Calculated properties

PBEsol run on RbBiCl6 (R-3m) finished: theoretical minimum direct band gap = 0.514 eV
MS2 run on trigonal InMnGaH6 (P312) (remark: doubtful: so small a gap may close between the k-points) finished: theoretical energy gap = 0.05 eV